Calculated properties

SnSiGe2 in C2/m, #12, ε_biax = +1% in the (001) plane by PBE → strain energy per atom 1.751 meV per atom, mean in-plane stress σ_∥ (positive = tensile) 1.125 GPa
HfWN2 (hafnium tungsten nitride) in P-6m2, #187 by PBEsol → near-Fermi-level density of states (DOS, window half-width ≈ 0.2 eV) 0.327 states/eV per atom, mean carrier speed at the Fermi energy 2.781 10⁵ m/s